Q: What does r2SCAN meta-GGA give for B3 La1 O6 (space group P63, #173)?
A: The rigidity modulus is 74 GPa and the Young's modulus of elasticity is 191 GPa.

Q: What does r2SCAN meta-GGA give for ZrNiAl intermetallic (space group P-62m, #189)?
A: The rigidity modulus is 77.7 GPa and the Young's modulus of elasticity is 199 GPa.

Q: What does r2SCAN+rVV10 give for Ba2AuBi intermetallic (space group I4/mmm, #139)?
A: The rigidity modulus is 16 GPa and the Young's modulus of elasticity is 40 GPa.

Task: estimate the DFT (PBE) result for ScTaAl3C4 (scandium tantalum aluminum carbide) (space group P-6m2, #187).
Answer: rigidity modulus 142.1 GPa and Young's modulus of elasticity 341 GPa

Task: estimate the r2SCAN meta-GGA result for KRuP (potassium ruthenium phosphide) (space group P4/nmm, #129).
Answer: rigidity modulus 14 GPa and Young's modulus of elasticity 33 GPa

Task: estimate the r2SCAN meta-GGA result for YbSn intermetallic (space group P4/mmm, #123).
Answer: rigidity modulus 29.7 GPa and Young's modulus of elasticity 75 GPa

Q: What does DFT (PBE) give for Ti2Nb7V (space group P4mm)?
A: The rigidity modulus is 17 GPa and the Young's modulus of elasticity is 50 GPa.

Q: What does r2SCAN meta-GGA give for Y2NiRh intermetallic (space group Fm-3m, #225)?
A: The rigidity modulus is 37 GPa and the Young's modulus of elasticity is 100 GPa.

Task: estimate the r2SCAN+U result for FePaO4 (iron protactinium oxide) (space group I41md, #109).
Answer: rigidity modulus 55 GPa and Young's modulus of elasticity 147 GPa

Task: estimate the r2SCAN meta-GGA result for GdAuSn intermetallic (space group P63mc, #186).
Answer: rigidity modulus 46 GPa and Young's modulus of elasticity 117 GPa

Q: What does r2SCAN meta-GGA give for Ge1 Pt1 Te1 (space group P213, #198)?
A: The rigidity modulus is 74 GPa and the Young's modulus of elasticity is 185 GPa.

Q: What does DFT (PBE) give for TbNiSi2 (terbium nickel silicide) (space group Cmcm, #63)?
A: The rigidity modulus is 65.7 GPa and the Young's modulus of elasticity is 167 GPa.

Q: What does DFT (PBE) give for Ru5IrSi4 (space group P4mm) (no spin)?
A: The rigidity modulus is 124 GPa and the Young's modulus of elasticity is 321 GPa.

Q: What does r2SCAN+rVV10 give for O3-NaCoO2 (space group R-3m)?
A: The rigidity modulus is 108 GPa and the Young's modulus of elasticity is 265 GPa.

Q: What does DFT (PBE) give for CaReMnB6 (space group Imm2) (no spin)?
A: The rigidity modulus is 144 GPa and the Young's modulus of elasticity is 356 GPa.

Task: estimate the r2SCAN meta-GGA result for B2 Mg1 O4 (space group Ama2, #40).
Answer: rigidity modulus 120 GPa and Young's modulus of elasticity 294 GPa

Task: estimate the r2SCAN meta-GGA result for Ca2EuAlO5 (calcium europium aluminum oxide) (space group P4mm, #99).
Answer: rigidity modulus 91 GPa and Young's modulus of elasticity 226 GPa

Q: What does DFT (PBE) give for Li3AlF6 (lithium aluminum fluoride) (space group R3, #146)?
A: The rigidity modulus is 27 GPa and the Young's modulus of elasticity is 71 GPa.

Q: What does r2SCAN meta-GGA give for Mn2NiCu intermetallic (space group Fm-3m, #225)?
A: The rigidity modulus is 53 GPa and the Young's modulus of elasticity is 140 GPa.

Q: What does r2SCAN+rVV10 give for TlCu(SO4)(OH) (space group P21/m)?
A: The rigidity modulus is 15 GPa and the Young's modulus of elasticity is 41 GPa.

Q: What does r2SCAN+rVV10 give for Ge1 Li2 O3 (space group Cmc21, #36)?
A: The rigidity modulus is 45 GPa and the Young's modulus of elasticity is 113 GPa.

Q: What does r2SCAN meta-GGA give for Li4BeN2 (space group Immm)?
A: The rigidity modulus is 26 GPa and the Young's modulus of elasticity is 66 GPa.

Q: What does r2SCAN meta-GGA give for V3CP (space group Cmcm)?
A: The rigidity modulus is 126 GPa and the Young's modulus of elasticity is 321 GPa.

Task: estimate the r2SCAN+rVV10 result for AgIn3SnP4 (silver indium tin phosphide) (space group R3m, #160).
Answer: rigidity modulus 28 GPa and Young's modulus of elasticity 73 GPa

Q: What does r2SCAN+rVV10 give for Pb2PuO4 (lead plutonium oxide) (space group P4/nmm, #129)?
A: The rigidity modulus is 34 GPa and the Young's modulus of elasticity is 83 GPa.

Q: What does r2SCAN meta-GGA give for Pa2CoP2 (space group P63/mmc)?
A: The rigidity modulus is 73.1 GPa and the Young's modulus of elasticity is 190 GPa.

Task: estimate the r2SCAN+rVV10 result for alpha-KHF2 (space group I4/mcm, #140).
Answer: rigidity modulus 17 GPa and Young's modulus of elasticity 44 GPa

Task: estimate the r2SCAN meta-GGA result for NbNiPd intermetallic (space group Imm2, #44).
Answer: rigidity modulus 66.5 GPa and Young's modulus of elasticity 180 GPa

Task: estimate the DFT (PBE) result for EuNi2P2 (europium nickel phosphide) (space group I4/mmm, #139).
Answer: rigidity modulus 74 GPa and Young's modulus of elasticity 182 GPa

Q: What does r2SCAN+rVV10 give for Ge1 Te2 Tl1 (space group C2/m, #12)?
A: The rigidity modulus is 12 GPa and the Young's modulus of elasticity is 30 GPa.

Task: estimate the r2SCAN meta-GGA result for PaAl4 intermetallic (space group Imma, #74).
Answer: rigidity modulus 59 GPa and Young's modulus of elasticity 148 GPa

Task: estimate the r2SCAN meta-GGA result for ordered Hg0.5Cd0.5B2O4 (space group P-4, #81).
Answer: rigidity modulus 85 GPa and Young's modulus of elasticity 223 GPa